First-principles data

- Fr3Sb2Br9 in P-3m1: r2SCAN+rVV10 mean Bader atomic volume of francium 43.8 Å³, mean Bader atomic volume of antimony 20.1 Å³, mean Bader atomic volume of bromine 39.0 Å³
- monoclinic Cr2Ge2O7 in C2/m: r2SCAN+U elastic stiffness constant C11 261 GPa, elastic stiffness constant C12 147 GPa, elastic stiffness constant C13 148 GPa, elastic stiffness constant C22 225 GPa, elastic stiffness constant C23 126 GPa, elastic stiffness constant C33 258 GPa
- trigonal ordered Ba0.5Ca0.5InSn in P-3m1: r2SCAN Fermi-level density of states 0.36 per eV per atom
- Y6SnGe2Se3 in C2/m: r2SCAN+rVV10 Fermi-level density of states 0.17 per eV per atom
- tetragonal Pd6CuAl2 in P4_2/mnm: r2SCAN Al quadrupolar coupling constant CQ (absolute value) 1.89 MHz, highest nuclear quadrupole resonance frequency of aluminum 0.556 MHz
- monoclinic CuSc2B4O10 in P2_1/c: r2SCAN shear modulus 124 GPa, Young's modulus 308 GPa, Poisson's ratio ν 0.25, ρ 4.15 g cm⁻³, bulk modulus of elasticity 200 GPa, universal anisotropy index (5G_V/GR + KV/KR − 6) 0.21
- monoclinic Nd2Sm2NICl4 in C2/m: r2SCAN+rVV10 mean atomic volume 26.3 Å^3/atom
- triclinic CaPuO2(SeO3)2 in P-1: r2SCAN effective density of states for holes at T = 300 K 2.5e+20 cm⁻³, ΔE to next VB (same spin) 0.02 eV, energy separation between the spin-up and spin-down valence-band maxima 0.04 eV
- orthorhombic ZnGaON in Pmc2_1: r2SCAN + SOC r2SCAN-calculated gap including spin-orbit effects 1.66 eV
- orthorhombic Sr2Cu3Zn in Fmmm: r2SCAN mean atomic volume 22.9 Å^3/atom
- monoclinic LiCuSnS3 in P2_1/m: r2SCAN hole eff. mass (b direction) 0.52 m_e, hole effective mass along c 18 m_e
- CsKZnCl4 in P21/m: r2SCAN+rVV10 m*_DOS (electrons) 0.43 m_e, effective density of states in the conduction band at 300 K 7.2e+18 cm⁻³, spacing of the two lowest CBs 1.03 eV, hole eff. mass 1.5 m_e, hole DOS effective mass 2.8 m_e, effective density of states for holes at T = 300 K 1.2e+20 cm⁻³
- hexagonal LaMgAl4 in P6/mmm: r2SCAN mean net atomic charge of La from Bader analysis 1.25 e, mean net atomic charge of Mg from Bader analysis 1.52 e, mean net atomic charge of Al from Bader analysis -0.69 e
- tetragonal Cs2ZnF4 in I4/mmm: r2SCAN energy above the convex hull 0.0 meV/atom, cohesive energy of the solid 3.75 eV/atom, ρ 5.12 g cm⁻³
- La2Rh3IrSn4 in P-4m2: r2SCAN elastic stiffness constant C11 169 GPa, elastic stiffness constant C12 85.9 GPa, elastic stiffness constant C13 109 GPa, elastic stiffness constant C33 167 GPa, elastic stiffness constant C44 35.3 GPa, elastic stiffness constant C66 35.8 GPa
- rhombohedral FeRh2Pd in R-3m: r2SCAN partial DOS of Fe 3d states at EF per eV and Fe atom 0.69, partial DOS of Rh 4d states at EF per eV and Rh atom 1.41, partial DOS of Pd 4d states at EF per eV and Pd atom 1.38